Computed values

[r²SCAN] Si3W2 (I4/mmm, #139): density of states N(E) averaged over approximately E_F ± 0.2 eV = 0.537 states/eV per atom, Drude ħω_p (rms average over x, y and z) = 5.380 eV, intraband plasma frequency ω_p (E ∥ ab) = 5.600 eV, Drude plasma energy ħω_p along the c axis = 4.910 eV, orientation-averaged ρλ product = 9.578 10⁻¹⁶ Ω m², basal-plane ρλ = 8.644 10⁻¹⁶ Ω m²
[r²SCAN] AlMo2Ti (P4/mmm, #123): density of states N(E) averaged over approximately E_F ± 0.2 eV = 0.594 states/eV per atom, ⟨v_F⟩ = 4.086 10⁵ m/s, Voigt–Reuss–Hill shear modulus = 81.09 GPa, isotropic Young's modulus in the Voigt–Reuss–Hill (VRH) scheme = 209.4 GPa, stiffness matrix element C11 = 254.8 GPa, stiffness matrix element C12 = 136.7 GPa
[AM05] Rb (Im-3m), at 2 GPa: density of states N(E) averaged over approximately E_F ± 0.2 eV = 0.908 states/eV per atom, ⟨v_F⟩ = 6.322 10⁵ m/s
[r²SCAN] H2Li2Pd (I4/mmm, #139): density of states N(E) averaged over approximately E_F ± 0.2 eV = 0.077 states/eV per atom
[r²SCAN] C2NbW (Imm2, #44): density of states N(E) averaged over approximately E_F ± 0.2 eV = 0.549 states/eV per atom, ⟨v_F⟩ = 3.461 10⁵ m/s, Drude ħω_p (rms average over x, y and z) = 4.557 eV, orientation-averaged ρλ product = 10.04 10⁻¹⁶ Ω m²
[GGA-PBE] CsCl-type MgPd (Pm-3m, #221): density of states N(E) averaged over approximately E_F ± 0.2 eV = 0.457 states/eV per atom, ⟨v_F⟩ = 7.907 10⁵ m/s
[RPBE] LiZr (Pm-3m, #221): density of states N(E) averaged over approximately E_F ± 0.2 eV = 1.070 states/eV per atom, ⟨v_F⟩ = 3.105 10⁵ m/s, Drude ħω_p (rms average over x, y and z) = 4.022 eV, orientation-averaged ρλ product = 10.85 10⁻¹⁶ Ω m²
[PBEsol+SOC] NbWRhAl (P4mm): density of states N(E) averaged over approximately E_F ± 0.2 eV = 0.759 states/eV per atom, ⟨v_F⟩ = 2.822 10⁵ m/s